Simulation summary

Q: What does r²SCAN give for Lu2O5Ti in No. 62?
A: The O 2p PDOS per atom integrated over occupied states is 4.9 and the occupied O 2p band centre relative to the VBM is -2.23 eV.

Q: What does r2SCAN+rVV10 give for C7H5I2O2Re in C2/m?
A: The O 2p PDOS per atom integrated over occupied states is 4.4, the occupied O 2p band centre relative to the VBM is -6.46 eV, the I 5p PDOS per atom integrated over occupied states is 5.2 and the occupied I 5p band centre relative to the VBM is -1.52 eV.

Task: estimate the r²SCAN result for BiGaO5Sn in No. 15.
Answer: O 2p PDOS per atom integrated over occupied states 5.0 and occupied O 2p band centre relative to the VBM -2.44 eV

Q: What does r²SCAN give for Al2CPtTi3 in No. 227?
A: The C 2p PDOS per atom integrated over occupied states is 3.4 and the carbon 2p band centre (filled states only, Fermi level at zero) is -3.23 eV.

Q: What does r²SCAN give for La2NiGa7 in P-4m2?
A: The La 5d PDOS per atom integrated over occupied states is 2.1, the lanthanum 5d band centre (filled states only, Fermi level at zero) is -2.55 eV, the La 4f PDOS per atom integrated over occupied states is 0.2, the lanthanum 4f band centre (filled states only, Fermi level at zero) is -1.60 eV, the Ni 3d PDOS per atom integrated over occupied states is 8.9 and the nickel 3d band centre (filled states only, Fermi level at zero) is -1.49 eV.

Task: estimate the r²SCAN result for Cu5GeZn in No. 65.
Answer: Ge 4p PDOS per atom integrated over occupied states 3.5 and germanium 4p band centre (filled states only, Fermi level at zero) -3.90 eV

Task: estimate the r²SCAN result for Ga2OSc4 in No. 11.
Answer: Sc 3d PDOS per atom integrated over occupied states 1.6, scandium 3d band centre (filled states only, Fermi level at zero) -1.95 eV, Ga 4s PDOS per atom integrated over occupied states 1.3, gallium 4s band centre (filled states only, Fermi level at zero) -6.17 eV, Ga 4p PDOS per atom integrated over occupied states 2.8 and gallium 4p band centre (filled states only, Fermi level at zero) -1.54 eV

Task: estimate the r²SCAN result for Fe3Ni13 in No. 187.
Answer: Fe 3d PDOS per atom integrated over occupied states 6.6, iron 3d band centre (filled states only, Fermi level at zero) -3.63 eV, Ni 3d PDOS per atom integrated over occupied states 8.8 and nickel 3d band centre (filled states only, Fermi level at zero) -2.40 eV

Q: What does r²SCAN give for P3SiSn in No. 62?
A: The Sn 5s PDOS per atom integrated over occupied states is 1.6, the tin 5s band centre (filled states only, Fermi level at zero) is -6.92 eV, the Sn 5p PDOS per atom integrated over occupied states is 2.1, the Si 3p PDOS per atom integrated over occupied states is 2.4, the P 3p PDOS per atom integrated over occupied states is 3.6 and the phosphorus 3p band centre (filled states only, Fermi level at zero) is -4.26 eV.

Task: estimate the r²SCAN result for B6Nb2Ta3 in No. 65.
Answer: Ta 5d PDOS per atom integrated over occupied states 3.9, tantalum 5d band centre (filled states only, Fermi level at zero) -3.97 eV, Nb 4d PDOS per atom integrated over occupied states 4.1, niobium 4d band centre (filled states only, Fermi level at zero) -3.34 eV, B 2p PDOS per atom integrated over occupied states 2.5 and boron 2p band centre (filled states only, Fermi level at zero) -5.35 eV

Q: What does r²SCAN give for FrMn5Se8 in No. 12?
A: The Mn 3d PDOS per atom integrated over occupied states is 5.3, the manganese 3d band centre (filled states only, Fermi level at zero) is -3.62 eV, the Se 4p PDOS per atom integrated over occupied states is 4.8 and the selenium 4p band centre (filled states only, Fermi level at zero) is -3.10 eV.

Q: What does r²SCAN give for CNZr2 in No. 166?
A: The Zr 4d PDOS per atom integrated over occupied states is 2.6, the zirconium 4d band centre (filled states only, Fermi level at zero) is -3.98 eV, the C 2p PDOS per atom integrated over occupied states is 3.4, the carbon 2p band centre (filled states only, Fermi level at zero) is -3.37 eV, the N 2p PDOS per atom integrated over occupied states is 4.2 and the nitrogen 2p band centre (filled states only, Fermi level at zero) is -4.78 eV.

Task: estimate the r2SCAN+rVV10 result for CePa3Se8 in No. 166.
Answer: Ce 5d PDOS per atom integrated over occupied states 1.7, Ce 4f PDOS per atom integrated over occupied states 1.3, cerium 4f band centre (filled states only, Fermi level at zero) -0.39 eV, Pa 6d PDOS per atom integrated over occupied states 2.4, Pa 5f PDOS per atom integrated over occupied states 1.8 and protactinium 5f band centre (filled states only, Fermi level at zero) -1.61 eV

Task: estimate the r²SCAN result for NbVW6 in No. 123.
Answer: Nb 4d PDOS per atom integrated over occupied states 4.3, niobium 4d band centre (filled states only, Fermi level at zero) -2.59 eV, V 3d PDOS per atom integrated over occupied states 3.9, vanadium 3d band centre (filled states only, Fermi level at zero) -1.75 eV, W 5d PDOS per atom integrated over occupied states 4.9 and tungsten 5d band centre (filled states only, Fermi level at zero) -2.65 eV

Task: estimate the r²SCAN result for AgAuK2O4 in No. 38.
Answer: K 3p PDOS per atom integrated over occupied states 6.0, occupied K 3p band centre relative to the VBM -12.31 eV, Ag 4d PDOS per atom integrated over occupied states 9.0, occupied Ag 4d band centre relative to the VBM -4.54 eV, Au 5d PDOS per atom integrated over occupied states 8.8 and occupied Au 5d band centre relative to the VBM -3.87 eV

Task: estimate the r²SCAN result for Al4Si6Y3 in No. 164.
Answer: Y 4d PDOS per atom integrated over occupied states 2.2, yttrium 4d band centre (filled states only, Fermi level at zero) -2.95 eV, Al 3p PDOS per atom integrated over occupied states 1.9, aluminum 3p band centre (filled states only, Fermi level at zero) -5.14 eV, Si 3p PDOS per atom integrated over occupied states 3.1 and silicon 3p band centre (filled states only, Fermi level at zero) -3.74 eV

Task: estimate the r²SCAN result for NbRh3 in P63/mmc.
Answer: Nb 4d PDOS per atom integrated over occupied states 4.0, niobium 4d band centre (filled states only, Fermi level at zero) -2.99 eV, Rh 4d PDOS per atom integrated over occupied states 8.2 and rhodium 4d band centre (filled states only, Fermi level at zero) -3.05 eV

Q: What does r2SCAN+rVV10 give for RbHoTe2 in R-3m?
A: The Rb 4p PDOS per atom integrated over occupied states is 6.0, the occupied Rb 4p band centre relative to the VBM is -11.25 eV, the Ho 5d PDOS per atom integrated over occupied states is 1.8, the Te 5s PDOS per atom integrated over occupied states is 1.7, the occupied Te 5s band centre relative to the VBM is -10.13 eV and the Te 5p PDOS per atom integrated over occupied states is 4.8.

Q: What does r²SCAN give for In2Ni9Ta in No. 123?
A: The Ta 5d PDOS per atom integrated over occupied states is 4.1, the tantalum 5d band centre (filled states only, Fermi level at zero) is -3.47 eV, the Ni 3d PDOS per atom integrated over occupied states is 8.9, the nickel 3d band centre (filled states only, Fermi level at zero) is -1.82 eV, the In 5s PDOS per atom integrated over occupied states is 1.3 and the indium 5s band centre (filled states only, Fermi level at zero) is -6.65 eV.

Task: estimate the r²SCAN result for Sr2MnRh4Sn3 in P-4m2.
Answer: Mn 3d PDOS per atom integrated over occupied states 5.5, manganese 3d band centre (filled states only, Fermi level at zero) -3.14 eV, Rh 4d PDOS per atom integrated over occupied states 8.6, rhodium 4d band centre (filled states only, Fermi level at zero) -2.34 eV, Sn 5s PDOS per atom integrated over occupied states 1.5 and tin 5s band centre (filled states only, Fermi level at zero) -7.90 eV

Q: What does r²SCAN give for CrIO6Rb in No. 5?
A: The O 2p PDOS per atom integrated over occupied states is 4.9 and the occupied O 2p band centre relative to the VBM is -3.15 eV.

Q: What does r2SCAN+rVV10 give for S4Tl4U in No. 12?
A: The Tl 6s PDOS per atom integrated over occupied states is 1.8, the occupied Tl 6s band centre relative to the VBM is -5.13 eV, the Tl 6p PDOS per atom integrated over occupied states is 1.0, the U 6d PDOS per atom integrated over occupied states is 2.3, the U 5f PDOS per atom integrated over occupied states is 2.9 and the occupied U 5f band centre relative to the VBM is -0.95 eV.

Task: estimate the r²SCAN result for MnPd15Sn4 in No. 123.
Answer: Mn 3d PDOS per atom integrated over occupied states 5.4, manganese 3d band centre (filled states only, Fermi level at zero) -2.87 eV, Pd 4d PDOS per atom integrated over occupied states 9.4, palladium 4d band centre (filled states only, Fermi level at zero) -2.70 eV, Sn 5s PDOS per atom integrated over occupied states 1.4 and tin 5s band centre (filled states only, Fermi level at zero) -7.56 eV

Task: estimate the r²SCAN result for AlMg in No. 63.
Answer: Al 3p PDOS per atom integrated over occupied states 2.8 and aluminum 3p band centre (filled states only, Fermi level at zero) -3.23 eV

Q: What does r2SCAN+U give for F3O2Ti2 in No. 9?
A: The Ti 3d PDOS per atom integrated over occupied states is 1.9, the occupied Ti 3d band centre relative to the VBM is -4.72 eV, the O 2p PDOS per atom integrated over occupied states is 4.9, the occupied O 2p band centre relative to the VBM is -4.71 eV, the F 2p PDOS per atom integrated over occupied states is 5.6 and the occupied F 2p band centre relative to the VBM is -5.86 eV.

Task: estimate the r2SCAN+rVV10 result for C3H5CuN4S in No. 14.
Answer: H 1s PDOS per atom integrated over occupied states 0.6, occupied H 1s band centre relative to the VBM -5.81 eV, S 3p PDOS per atom integrated over occupied states 3.8 and occupied S 3p band centre relative to the VBM -4.56 eV

Task: estimate the r²SCAN result for Ga3IrNi2 in No. 123.
Answer: Ni 3d PDOS per atom integrated over occupied states 8.9, nickel 3d band centre (filled states only, Fermi level at zero) -2.19 eV, Ir 5d PDOS per atom integrated over occupied states 8.1, iridium 5d band centre (filled states only, Fermi level at zero) -3.42 eV, Ga 4s PDOS per atom integrated over occupied states 1.0 and gallium 4s band centre (filled states only, Fermi level at zero) -8.16 eV

Q: What does r²SCAN give for La2Pd5Zn4 in Fmmm?
A: The La 5d PDOS per atom integrated over occupied states is 2.2, the lanthanum 5d band centre (filled states only, Fermi level at zero) is -2.75 eV, the La 4f PDOS per atom integrated over occupied states is 0.2, the lanthanum 4f band centre (filled states only, Fermi level at zero) is -2.05 eV, the Pd 4d PDOS per atom integrated over occupied states is 9.4 and the palladium 4d band centre (filled states only, Fermi level at zero) is -3.25 eV.

Q: What does r²SCAN give for La2GaSi in P21/m?
A: The La 5d PDOS per atom integrated over occupied states is 2.1, the lanthanum 5d band centre (filled states only, Fermi level at zero) is -1.65 eV, the La 4f PDOS per atom integrated over occupied states is 0.1, the lanthanum 4f band centre (filled states only, Fermi level at zero) is -1.33 eV, the Ga 4s PDOS per atom integrated over occupied states is 1.1 and the gallium 4s band centre (filled states only, Fermi level at zero) is -6.08 eV.

Q: What does r2SCAN+rVV10 give for C15H14N2O2 in Pc?
A: The N 2p PDOS per atom integrated over occupied states is 3.5 and the occupied N 2p band centre relative to the VBM is -3.93 eV.

Task: estimate the r2SCAN+rVV10 result for C12H2F8N2S4 in No. 14.
Answer: S 3p PDOS per atom integrated over occupied states 3.8, occupied S 3p band centre relative to the VBM -3.03 eV, F 2p PDOS per atom integrated over occupied states 5.2 and occupied F 2p band centre relative to the VBM -6.50 eV

Task: estimate the r²SCAN result for GaGe2LaMg in No. 156.
Answer: Ga 4p PDOS per atom integrated over occupied states 2.0, gallium 4p band centre (filled states only, Fermi level at zero) -3.93 eV, Ge 4s PDOS per atom integrated over occupied states 1.4, germanium 4s band centre (filled states only, Fermi level at zero) -8.57 eV, Ge 4p PDOS per atom integrated over occupied states 3.3 and germanium 4p band centre (filled states only, Fermi level at zero) -2.38 eV